First-principles data

| Crystal | Symmetry | Method | Remark | Result |
|---|---|---|---|---|
| KNO | C2/c, no. 15 | r2SCAN | - | εs 8.8 |
| AlSr2SbO6 | P4/mmm, no. 123 | HSE06 | - | calculated Eg 2.75 eV |
| 2H-NbTe2 | P63/mmc | r2SCAN+rVV10 | the magnetic order is undecided | largest site-resolved magnetic moment 0.59 μB; magnetisation μ0M 0.00 T; magnitude of the spin polarization at the Fermi level 0.0 %; energy of the lowest non-ferromagnetic order relative to the ferromagnetic state -1 meV per magnetic atom |
| Ti2PdN | P63/mmc | r2SCAN | - | net magnetic moment μ 0.00 μ_B/atom |
| Na2HgSn | P63/mmc | r2SCAN | - | calculated Eg 0.00 eV |
| PtMg | P4/mmm, no. 123 | r2SCAN | - | net magnetic moment μ 0.00 μ_B/atom |
| SnZn4KAs2 | R-3m, no. 166 | phonons alone in PBEsol, at 300 K | - | electronic mean free path ℓ at T = 300 K 8.2 nm |
| CsV3O12SeTe | P63, no. 173 | r2SCAN | - | net magnetic moment μ 0.00 μ_B/atom |
| Zn4Lu | I4/mmm, no. 139 | r2SCAN | - | ΔHf -0.29 eV atom⁻¹ |
| MnCu2P2 | P-4m2 | r2SCAN | - | volumetric mass density 5.05 g/cm³; decomposition energy ΔEd (compound minus competing phases) 134 meV atom⁻¹; cohesive energy 3.72 eV atom⁻¹; density of states at the Fermi level 0.48 per eV per atom |
| WCr2LiO6 | R3, no. 146 | r2SCAN | the magnetic order is undecided | largest site-resolved magnetic moment 2.43 μB; magnetisation μ0M 0.00 T |
| BeCaI4 | Cmcm, no. 63 | r2SCAN+rVV10 | - | volumetric mass density 4.21 g/cm³; cohesive energy 3.17 eV atom⁻¹ |
| Zr2Be | I4/mcm | PBEsol with the coupling to phonons | - | electronic heat capacity coefficient γel 15.34 mJ/(mol K²) |
| Pd3P2S8 | P-3m1, no. 164 | r2SCAN | - | effective mass of electrons 1.03 m_0 |
| Sn2TlSb | P4/mmm, no. 123 | r2SCAN+rVV10 | - | calculated Eg 0.00 eV |
| Zn2P2Se6 | P-1, no. 2 | HSE06 | - | calculated minimum direct energy gap 2.68 eV |